First-principles data

Within HSE06 ΔSCF on r2SCAN geometries, the vacancy–vacancy complex (v_S–v_Zn) in zinc blende ZnS (F-43m) (charge -2, atom: Zn with 3 S at 2.44 to 2.47 Å and 2 Zn at 2.82 Å, 1.8 Å from the defect) (remark: such values missed their lab check, which had only other elements) is found to have a Zn 2p core-level shift (CLS) referenced to the ideal bulk crystal of -0.61 eV.
Within GGA-PBEsol, Ti diffusion along the Σ13 (31-40)[0001] symmetric tilt grain boundary in hcp Ru (remark: the same calculation in r2SCAN missed its lab check; may depend on the cell's width) is found to have an activation energy in the easiest direction minus the bulk value of -1.93 eV and an activation energy of the triple product sδD_gb minus that of bulk diffusion (easiest direction) of -2.81 eV.
Within HISS, a missing oxygen atom near the interface of o-HfO2(100) on a-Al2O3 (3-coordinated site (all Al) in amorphous Al2O3, 1.9 Å away from interface 2) (remark: one site in one model; a metastable level in HSE06; not converged with the cell's size; a lower structure may be missing; the same calculation in HSE06 missed its lab check) is found to have a CTL (+2/+1) relative to the o-HfO2 VBM of 5.15 eV.
Within G0W0@ωB97X-D3(BJ)//ωB97X-D3(BJ), gaseous AlMe(acac) (name: (acetylacetonato)(methyl)aluminium) (remark: not checked against measurements) is found to have a binding energy of occupied level 13 counted down from the HOMO, degenerate levels counted once of 15.3 eV, a binding energy of occupied level 14 counted down from the HOMO, degenerate levels counted once of 15.5 eV, a binding energy of occupied level 15 counted down from the HOMO, degenerate levels counted once of 15.9 eV, a binding energy of occupied level 16 counted down from the HOMO, degenerate levels counted once of 16.9 eV, a binding energy of occupied level 17 counted down from the HOMO, degenerate levels counted once of 17.4 eV and a binding energy of occupied level 18 counted down from the HOMO, degenerate levels counted once of 18.9 eV.